First-principles data

| formula | symmetry | system | theory | remark | result |
|---|---|---|---|---|---|
| AgSn4Sb5 | I4/mmm | - | r2SCAN | - | density of electronic states g(E) within roughly 0.2 eV on either side of the Fermi level 0.491 states/eV per atom |
| ordered Hf0.5Ti0.5Te2(110) surface | Imma, no. 74 | 11.0 Å slab | WC | - | density of electronic states g(E) within roughly 0.2 eV on either side of the Fermi level 0.194 states/eV per atom |
| NbTaN | P2_1/m, no. 11 | - | LDA | - | density of electronic states g(E) within roughly 0.2 eV on either side of the Fermi level 0.418 states/eV per atom |
| CuTiHf(110) surface | I4mm, no. 107 | 8.6 Å slab | r²SCAN+D3(BJ)+SOC | - | density of electronic states g(E) within roughly 0.2 eV on either side of the Fermi level 1.189 states/eV per atom |
| UNi2Sn | Fm-3m | - | r2SCAN | - | density of electronic states g(E) within roughly 0.2 eV on either side of the Fermi level 0.971 states/eV per atom; mean Fermi velocity ⟨vF⟩ 2.208 10⁵ m/s |
| Ir4RuW5 | P4/mmm, no. 123 | - | r²SCAN+D3(BJ)-ATM+SOC | - | density of electronic states g(E) within roughly 0.2 eV on either side of the Fermi level 0.552 states/eV per atom |
| Zn3Pd2Ti(110) surface | P4mm, no. 99 | 4.5 Å slab | HSE06 | - | density of electronic states g(E) within roughly 0.2 eV on either side of the Fermi level 0.349 states/eV per atom; maximum local spin moment 0.989 Bohr magnetons |
| Ni2VGe | - | (010)-oriented slab, thickness: approx. 8 Å, indexing: ordered cell | r2SCAN | - | density of electronic states g(E) within roughly 0.2 eV on either side of the Fermi level 0.724 states/eV per atom |
| Ti5RhSb2 | I4/mcm | (101) surface, 9.2 Å film | r2SCAN | - | density of electronic states g(E) within roughly 0.2 eV on either side of the Fermi level 1.110 states/eV per atom |
| RhTi3(001) surface | Cmcm, no. 63 | 13.1 Å slab | HSE06 | - | density of electronic states g(E) within roughly 0.2 eV on either side of the Fermi level 0.536 states/eV per atom |
| NiIr2 | - | (001)-oriented slab, film thickness ~12 Å, {110}-oriented with respect to the parent cubic axes, Pd in place of the outermost Ir | LDA | - | density of electronic states g(E) within roughly 0.2 eV on either side of the Fermi level 1.368 states/eV per atom |
| AlZnAu2Mg | P3m1, no. 156 | - | LDA | - | density of electronic states g(E) within roughly 0.2 eV on either side of the Fermi level 0.255 states/eV per atom |
| AgY5(101) surface | P4/mmm, no. 123 | 13.6 Å slab | SOGGA | - | density of electronic states g(E) within roughly 0.2 eV on either side of the Fermi level 1.604 states/eV per atom |
| GdAl | - | (110) film, about 8 Å thick, with In for the outermost Al | r2SCAN | - | density of electronic states g(E) within roughly 0.2 eV on either side of the Fermi level 0.542 states/eV per atom; degree of spin polarisation around EF 37.42 %; maximum local spin moment 7.063 Bohr magnetons |
| CaMgIn | Pnma | (001) surface, 17.5 Å film | r²SCAN+SOC | - | density of electronic states g(E) within roughly 0.2 eV on either side of the Fermi level 0.694 states/eV per atom |
| AgMgBa(001) surface | Pnma, no. 62 | 17.9 Å slab | r2SCAN | doubtful | density of electronic states g(E) within roughly 0.2 eV on either side of the Fermi level 0.722 states/eV per atom |
| Bi2Ti6P | - | (10-10)-oriented slab, approximately 12 Å thick, indexed in the ordered unit cell, with Ta on the outermost Ti sites | LDA | - | density of electronic states g(E) within roughly 0.2 eV on either side of the Fermi level 0.804 states/eV per atom |
| NbTiZrN3(010) surface | C2/c, no. 15 | 4.7 Å slab | PBEsol | - | density of electronic states g(E) within roughly 0.2 eV on either side of the Fermi level 0.613 states/eV per atom |
| Ga4PdIr2Ba(11-20) surface | R-3m, no. 166 | 8.5 Å slab | HSE06 | doubtful | density of electronic states g(E) within roughly 0.2 eV on either side of the Fermi level 0.388 states/eV per atom |
| Al5GaCo6(010) surface | Cmmm, no. 65 | 6.0 Å slab | LDA | - | density of electronic states g(E) within roughly 0.2 eV on either side of the Fermi level 0.938 states/eV per atom |
| W8Nb2Ta(001) surface | C2/m, no. 12 | 13.7 Å slab | vdW-DF-cx | - | density of electronic states g(E) within roughly 0.2 eV on either side of the Fermi level 0.740 states/eV per atom |
| NiCo2Ir | - | (11-20)-oriented slab, ~8 Å thick | HSE06 | doubtful: the run may have ended in a false, metastable or unconverged electronic or spin state | density of electronic states g(E) within roughly 0.2 eV on either side of the Fermi level 0.224 states/eV per atom; degree of spin polarisation around EF -4.18 %; maximum local spin moment 2.287 Bohr magnetons |
| HfPTe | Immm | (010) surface, 11.1 Å film | LDA | - | density of electronic states g(E) within roughly 0.2 eV on either side of the Fermi level 0.095 states/eV per atom |
| WNb2S4Se2 | Cm, no. 8 | atomically thin sheet, thickness 1 layer | HSE06+D3(BJ) | - | density of electronic states g(E) within roughly 0.2 eV on either side of the Fermi level 0.498 states/eV per atom |
| Au2SrGe2 | P4/nmm, no. 129 | - | HSE06 | - | density of electronic states g(E) within roughly 0.2 eV on either side of the Fermi level 0.359 states/eV per atom |
| AlPd2Y2(101) surface | P4/mbm, no. 127 | 11.7 Å slab | optB88-vdW | - | density of electronic states g(E) within roughly 0.2 eV on either side of the Fermi level 0.662 states/eV per atom |
| TaPt | Pmma | (100) surface, 16.1 Å film | PBEsol | - | density of electronic states g(E) within roughly 0.2 eV on either side of the Fermi level 0.658 states/eV per atom |
| InAg2Se2S(010) surface | Cc, no. 9 | 12.5 Å slab | r2SCAN | - | density of electronic states g(E) within roughly 0.2 eV on either side of the Fermi level 0.648 states/eV per atom |
| VCr2Pt8 | Immm | (001) surface, 11.5 Å film | r2SCAN | - | density of electronic states g(E) within roughly 0.2 eV on either side of the Fermi level 0.731 states/eV per atom; degree of spin polarisation around EF 41.64 %; maximum local spin moment 3.388 Bohr magnetons |
| TiSTe | R-3m, no. 166 | atomically thin sheet, 2L | HSE06+D3(BJ) | - | density of electronic states g(E) within roughly 0.2 eV on either side of the Fermi level 0.286 states/eV per atom |
| Zr3SiN(100) surface | Cmcm, no. 63 | 6.9 Å slab | HSEsol | - | density of electronic states g(E) within roughly 0.2 eV on either side of the Fermi level 0.585 states/eV per atom |
| Au3In2Bi2 | C2/m | - | HSE06 | - | density of electronic states g(E) within roughly 0.2 eV on either side of the Fermi level 0.340 states/eV per atom |